First-principles data

Q: What does r2SCAN give for Ag2F [P-3m1]?
A: The density of states within about 0.2 eV of the Fermi level is 0.106 states/eV per atom.

Task: estimate the rev-vdW-DF2 result for the (11-20) surface of InAlPAs [P3m1] (8.2 Å film).
Answer: electron affinity 4.00 eV

Task: estimate the r2SCAN result for YAl3O6 [R3].
Answer: lattice constant a 5.019 Å and lattice constant c 13.18 Å

Task: estimate the MACE-MPA-0 (machine-learned potential) result for ordered In₀.₂Ga₀.₄Al₀.₄Sb [R3m, no. 160].
Answer: bulk modulus 48 GPa

Q: What does LDA give for a (010)-oriented FeB₄ surface [Pnnm, no. 58] (5.3 Å film) (remark: doubtful)?
A: The surface energy is 4.29 J/m2.

Task: estimate the optB88-vdW result for ordered W₀.₂₅Mo₀.₇₅SeS₀.₅Te₀.₅ [Pm, no. 6].
Answer: formation energy -0.59 eV/atom

Task: estimate the PBE result for a thin (001)-oriented layer of Fe (about 7 Å thick, with Co for the outermost Fe).
Answer: work function 4.05 eV

Q: What does r²SCAN+rVV10 give for a 2D form of ordered Sn₀.₅Ge₀.₅BrI [P2/m, no. 10] (2 layers)?
A: The electron affinity is 4.11 eV.

Q: What does GFN1-xTB (tight binding) give for a sheet of MoS2?
A: The calculated band gap is 1.24 eV.

Task: estimate the PET-MAD-S 1.6 (machine-learned potential) result for Ca₃Hg₃As₂P [P6̄, no. 174] (remark: doubtful: the cell and its end members may not have kept one structure).
Answer: energy of mixing from CaHgP and CaHgAs in the P-62m structure -3.799 meV/atom

Q: What does PBE give for the (010) surface of In2GaP2As [Imm2] (12.2 Å film)?
A: The electron affinity is 3.90 eV.

Q: What does PBEsol give for a (100)-oriented TiNbO₄ surface [I4̄m2, no. 119] (5.9 Å film)?
A: The surface energy is 0.81 J/m2.